DFT results

| compound | system | theory | remark | result |
|---|---|---|---|---|
| wurtzite AlN with 8.33% In and 8.33% Y on the cation sublattice | cell relaxed to zero stress, single Al₄₀In₄Y₄N₄₈ SQS, all units switched together via the layered hexagonal phase | LDA | not checked against measurements | switching barrier 225.6 meV per formula unit; energy of the reversed state relative to the start, with the dopants left in place 4.9 meV per formula unit; spontaneous polarization (half the charge switched along c) 126.7 μC/cm² |
| wurtzite AlN with 16.7% Mg and 16.7% Ti on the cation sublattice | +1% biaxially strained (0001) film, disorder represented by a single Al₃₂Mg₈Ti₈N₄₈ SQS, concerted polarization flip through the flat-layered hexagonal structure | LDA | not checked against measurements | switching barrier 146.4 meV per formula unit; energy of the reversed state relative to the start, with the dopants left in place -2.0 meV per formula unit; spontaneous polarization (half the charge switched along c) 118.3 μC/cm² |
| polar orthorhombic (Pca21) Hf0.5Zr0.5O2 with Al on 6.25% of the cation sites and Ta on 6.25% of the cation sites | (001) film at 0% biaxial strain, one quasi-random Hf14Zr14Al2Ta2O64 cell, uniform polarization reversal through the tetragonal structure | r2SCAN+rVV10 | not checked against measurements; the tetragonal structure is distorted | switching barrier 41.7 meV per formula unit; energy of the reversed state relative to the start, with the dopants left in place 3.3 meV per formula unit; spontaneous polarization (half the charge switched along c) 48.4 μC/cm² |
| polar orthorhombic (Pca21) Hf0.75Zr0.25O2 with Mg on 6.25% of the cation sites and compensating vacancies on 3.12% of the O sites | stress-free, one quasi-random Hf23Zr7Mg2O62 cell, uniform polarization reversal with oxygen crossing the cation planes, through Pbcm | LDA | not checked against measurements | switching barrier 156.8 meV per formula unit; energy of the reversed state relative to the start, with the dopants left in place 14.2 meV per formula unit; spontaneous polarization (half the charge switched along c) 69.1 μC/cm² |
| wurtzite Al0.75Sc0.25N with Zr on 6.25% of the cation sites and compensating vacancies on 2.08% of the cation sites | (0001) film at 0% biaxial strain, one quasi-random Al32Sc12Zr3N48 cell, lowest unconstrained path found for polarization reversal in 48 formula units | r2SCAN | not checked against measurements | switching barrier 56.1 meV per formula unit |
| polar orthorhombic (Pca21) HfO2 with Y on 6.25% of the cation sites, Gd on 6.25% of the cation sites and compensating vacancies on 3.12% of the O sites | stress-free, one quasi-random Hf28Y2Gd2O62 cell, uniform polarization reversal through the tetragonal structure | r2SCAN+rVV10 | not checked against measurements | switching barrier 42.3 meV per formula unit; energy of the reversed state relative to the start, with the dopants left in place 37.1 meV per formula unit; spontaneous polarization (half the charge switched along c) 37.8 μC/cm² |
| wurtzite ZnS doped with 16.7% Mg on the cation sites | stress-free, one Zn₄₀Mg₈S₄₈ SQS, most favourable unconstrained ferroelectric reversal path identified in a cell of 48 f.u. | r2SCAN | not checked against measurements | switching barrier 72.8 meV per formula unit |
| wurtzite ZnO with 16.7% Na and 16.7% Y on the cation sublattice | stress-free, one Zn₃₂Na₈Y₈O₄₈ SQS, most favourable unconstrained ferroelectric reversal path identified in a cell of 48 f.u. | HSE06 on r2SCAN+rVV10 geometries | not checked against measurements | switching barrier 20.7 meV per formula unit |
| polar orthorhombic (Pca21) ZrO2 with Sc on 3.12% of the cation sites and H on 1.56% of the anion sites | stress-free, one quasi-random Zr31ScO63H cell, uniform polarization reversal with oxygen crossing the cation planes, through Pbcm | r2SCAN+rVV10 | not checked against measurements | switching barrier 126.1 meV per formula unit; energy of the reversed state relative to the start, with the dopants left in place 0.0 meV per formula unit; spontaneous polarization (half the charge switched along c) 65.9 μC/cm² |
| wurtzite GaN with 16.7% Ca and 16.7% Hf on the cation sublattice | +2% biaxially strained (0001) film, disorder represented by a single Ga₃₂Ca₈Hf₈N₄₈ SQS, concerted polarization flip through the flat-layered hexagonal structure | r2SCAN | not checked against measurements | switching barrier 256.7 meV per formula unit; energy of the reversed state relative to the start, with the dopants left in place -0.9 meV per formula unit; spontaneous polarization (half the charge switched along c) 104.5 μC/cm² |
| polar orthorhombic ZrO₂ (space group Pca2_1) with 3.12% of the cations replaced by Ge and 3.12% by Ti | zero stress, single Zr₃₀GeTiO₆₄ SQS, homogeneous polarization switching via the tetragonal phase | PBEsol | not checked against measurements | switching barrier 27.4 meV per formula unit; energy of the reversed state relative to the start, with the dopants left in place 3.6 meV per formula unit; spontaneous polarization (half the charge switched along c) 49.5 μC/cm² |
| wurtzite AlN with 6.25% Mg and 2.08% W on the cation sublattice | stress-free, one Al₄₄Mg₃WN₄₈ SQS, most favourable unconstrained ferroelectric reversal path identified in a cell of 48 f.u. | LDA | not checked against measurements | switching barrier 78.3 meV per formula unit |
| Y,H-codoped polar orthorhombic Hf₀.₅Zr₀.₅O₂ (Pca2₁) with Y on 3.12% of cation sites and H on 1.56% of anion sites | stress-free, one Zr₁₆Hf₁₅YO₆₃H SQS, most favourable unconstrained ferroelectric reversal path identified in a cell of 32 f.u. | r2SCAN | not checked against measurements; its saddle is one of uniform reversal | switching barrier 55.0 meV per formula unit |
| Hf₀.₂₅Zr₀.₇₅O₂:Ca (Pca2₁, 3.12% cation-site substitution, 1.56% of O sites vacant for charge balance) | stress-free, one Zr₂₄Hf₇CaO₆₃ SQS, most favourable unconstrained ferroelectric reversal path identified in a cell of 32 f.u. | LDA | not checked against measurements | switching barrier 25.0 meV per formula unit |
| wurtzite GaN with 8.33% Mg and 8.33% Si on the cation sublattice | (0001) film under -2% biaxial strain, one quasirandom Ga₄₀Mg₄Si₄N₄₈ supercell, lowest of the unconstrained polarization-reversal paths found, 48 f.u. reversed | r2SCAN | not checked against measurements | switching barrier 107.8 meV per formula unit |
| La,H-codoped polar orthorhombic Hf₀.₅Zr₀.₅O₂ (Pca2₁) with La on 6.25% of cation sites and H on 3.12% of anion sites | zero stress, single Hf₁₅Zr₁₅La₂O₆₂H₂ SQS, homogeneous polarization switching via the tetragonal phase | r2SCAN | not checked against measurements | switching barrier 64.2 meV per formula unit; energy of the reversed state relative to the start, with the dopants left in place 37.6 meV per formula unit; spontaneous polarization (half the charge switched along c) 46.4 μC/cm² |